DFT results

InZn16Y2 (R3m) by r²SCAN → intraband plasma frequency 4.37 eV, root-mean-square Fermi velocity 7.87 ×10⁵ m/s, ρλ 21.3 ×10⁻¹⁶ Ω m², smallest intraband plasma frequency 4.20 eV, Drude plasma energy (maximum over directions) 4.70 eV, resistivity × MFP along the best axis 19.2 ×10⁻¹⁶ Ω m²